r²SCAN+rVV10 gives Be$_{2}$ZnTe$_{3}$(010) surface in Cc, #9 (film thickness 18.3 Å) a CBM depth below vacuum of 3.30 eV.
optB86b-vdW gives a sodium atom occupying an antimony lattice site (NaSb) (3-fold site) in stibnite Sb$_{2}$S$_{3}$ in Pnma, #62 (1 out of 16) (remark: doubtful: it includes the strain energy of another functional's geometry) a substitution energy E$_{sub}$ of 0.10 eV.
DFT (r2SCAN) predicts that Ta$_{4}$FeZn(101) surface in P4/mcc, #124 (film thickness 7.8 Å) has a work function Φ of 4.40 eV.
DFT (LDA) gives Y$_{3}$CoTe(110) surface in P2$_{1}$/m, #11 (film thickness 6.9 Å) a work function Φ of 3.44 eV.
DFT (PBEsol) gives the (11-20) surface of Sc2SiS in R-3m (3.7 Å film) an ionization potential (IP) of 4.26 eV.
PET-OMAD-S (machine-learned potential) gives Ti$_{4}$NbGa$_{3}$ in I4/mmm, #139 a heat of formation of -0.41 eV/atom.
vdW-DF3-opt2 predicts that Ba$_{2}$TeH$_{2}$(100) surface in I4/mmm, #139 (film thickness 13.0 Å) (remark: doubtful: it includes the strain energy of another functional's geometry) has a surface energy per unit area of 0.88 J/m².
DFT (r2SCAN) gives Fe$_{4}$CoPt$_{2}$Ni(110) surface in P4mm, #99 (film thickness 7.5 Å) a mean NN distance of 2.483 angstrom, an extent of the slab's atomic coordinates along the surface normal of 6.228 angstrom and a shortest interatomic distance of 2.320 angstrom.
hybrid DFT (HSE06) gives a neutral germanium-on-gold antisite defect (GeAu) (4-fold site) in Ba$_{2}$Au$_{6}$Ge$_{3}$ in P31m, #157 (cell size N$_{atoms}$ = 33) a DOS near E$_{F}$ (about ±0.4 eV) of 0.338 states/eV per atom.
HSE06+D3(BJ) gives an iodine atom occupying a tellurium lattice site (ITe) (site 2 of 2) in BiTe$_{2}$Br$_{4}$ in P-1, #2 (1 out of 8) (remark: doubtful: it includes the strain energy of another functional's geometry) a substitution energy E$_{sub}$ of -0.03 eV.
HSE06+D3(BJ) gives Al2TeSeS3 in Cm, #8 (remark: doubtful: the cell and its end members may not have kept one structure) an E$_{mix}$ (ref. Al$_{2}$Te$_{2}$S$_{3}$ and Al$_{2}$Se$_{2}$S$_{3}$, both C2/m) of -4.799 meV atom⁻¹.
DFT (r2SCAN) gives a neutral Sc vacancy in Mg2ScAu4Al in R-3m (32-atom cell) a DOS near E$_{F}$ (about ±0.4 eV) of 0.363 states/eV per atom.
DFT (PBEsol) gives Fr$_{3}$KCl$_{4}$ in Cmmm, #65 a Voigt–Reuss–Hill shear modulus of 6.67 GPa, a VRH-averaged elastic modulus E of 17.41 GPa, a highest Γ-point phonon frequency of the simulation cell of 149.9 cm^-1, a ν$_{H}$ of 0.305, a longitudinal sound velocity v$_{l}$ (polycrystalline) of 2.332 km s⁻¹ and a shear sound speed (polycrystalline) of 1.236 km s⁻¹.
hybrid DFT (HSE06) gives Sr$_{2}$MgAg(110) surface in P4/mmm, #123 (film thickness 8.3 Å) (remark: doubtful) a DOS near E$_{F}$ (about ±0.2 eV) of 0.646 states/eV per atom.
DFT (LDA) predicts that NaCl-type NpSe(110) surface (film thickness 12.1 Å) has a net spin moment of 2.13 μB per atom.
DFT (r2SCAN) gives a neutral manganese-on-rhodium antisite defect (MnRh) in MgMnRh$_{2}$ in P4/mmm, #123 (pure-element reservoirs, 32-atom supercell) a formation energy of 0.51 eV.
PBEsol0 predicts that K2NiF4-type Ba$_{2}$SnO$_{4}$ has a calculated largest gap near E$_{F}$ of 5.355 eV and a calculated energy separation between the highest filled and lowest empty states of 5.355 eV.
DFT (PBEsol) predicts that HgBi$_{2}$(10-10) surface in P-3m1, #164 (film thickness 7.8 Å) (remark: doubtful) has a work function Φ of 4.03 eV.
hybrid DFT (HSE06) predicts that a neutral Ga vacancy (12-fold site) in YNi4Ga6 in P-6m2 (33-atom cell, from the pure elements) (remark: doubtful: it includes the strain energy of another functional's geometry) has a formation energy of 1.98 eV.
r²SCAN+rVV10 gives a manganese atom occupying a chromium lattice site (MnCr) in FrCrN$_{2}$ in Fd-3m, #227 (1 out of 8) a substitution energy E$_{sub}$ of 0.80 eV.
DFT (LDA) gives a (110) film of MgTi2Mo (about 9 Å thick (on the ordered crystal's own axes)) a work function Φ of 4.45 eV.
SevenNet-l3i5 (machine-learned potential) predicts that Pd$_{2}$In$_{2}$Ga in Cm, #8 has a cell volume per atom of 19.8 Å^3/atom.
hybrid DFT (HSE06) predicts that Hf2RuSi2 in C2/m has a DOS near E$_{F}$ (about ±0.2 eV) of 0.262 states/eV per atom.
PET-OMAD-S+D3(BJ) (machine-learned potential) predicts that Al$_{2}$GeSe in I-42d, #122 has a cell volume per atom of 23.0 Å^3/atom.
TASK gives Th4PNAs2O2 in Pm an effective mass of electrons of 0.71 m_0.
r²SCAN+SOC predicts that the (101) surface of Ta2WSi2 in P4/mbm (12.4 Å film) has a work function Φ of 4.09 eV.
r²SCAN+rVV10 gives a neutral selenium-on-bromine antisite defect (SeBr) in a sheet of PtSe$_{2}$Br$_{2}$ (cell size N$_{atoms}$ = 20) a net spin magnetisation per cell of 1 μB and a maximum local spin moment of 0.529 μB.
DFT (PBEsol) predicts that Ca$_{2}$LaSbO$_{6}$(001) surface in P2$_{1}$/c, #14 (film thickness 4.1 Å) has a CBM depth below vacuum of 2.01 eV.
hybrid DFT (HSE06) gives MgZrIrAl(110) surface in F-43m, #216 (film thickness 4.5 Å) (remark: doubtful: it includes the strain energy of another functional's geometry) a surface energy per unit area of 1.49 J/m².
MS1 predicts that ZrS in P4/nmm, #129 (remark: doubtful: it includes the strain energy of another functional's geometry) has a heat of formation of -1.51 eV/atom.
DFT (LDA) predicts that Au$_{4}$Ag$_{2}$Cd$_{2}$Sn in C2/m, #12 (remark: doubtful: it includes the strain energy of another functional's geometry) has an E$_{mix}$ (ref. Au$_{4}$Ag$_{2}$Cd$_{3}$ and Au$_{4}$Ag$_{2}$Sn$_{3}$, both C2/m) of 7.282 meV atom⁻¹.
DFT (PBEsol) predicts that K$_{4}$ZnAs$_{2}$ in R-3m, #166 (remark: doubtful) has an average electronic part of the relative permittivity of 5.112 and a long-wavelength refractive index n$_{∞}$ averaged over polarisation directions of 2.261.